Simulation summary

Crystal  System  Method  Remark  Result
wurtzite GaN  interstitial O, neutral, 1e20 defects/cm³, averaged over directions  r2SCAN + T-matrix and Boltzmann transport  this method missed its lab check; rough, as an atom is too loosely held to be harmonic  lattice thermal conductivity κ<sub>L</sub> at 200 K 130 W/(m K); lattice thermal conductivity κ<sub>L</sub> at 400 K 80.7 W/(m K); lattice thermal conductivity κ<sub>L</sub> at 600 K 60.3 W/(m K)
gas-phase abstraction Ru(C6H6)(chd) + H → Ru(cyclo[CH2CHCHCHCHCH])(C6H6) + H2  chd: 1,3-cyclohexadiene  r2SCAN-D4//ωB97X-D3(BJ)  the same calculation in ωB97M-V missed its lab check on transition metals' reaction enthalpies  Δ<sub>r</sub>H(298 K) -84.8 kJ/mol